DFT results

P on Si's site next to P on Si's site in Si2N2O in Cmc21 (charge -2, C1 symmetry) was studied in PBEsol at r2SCAN's lattice, where its bond length P-N (the shortest at the defect) equals 1.540 Å.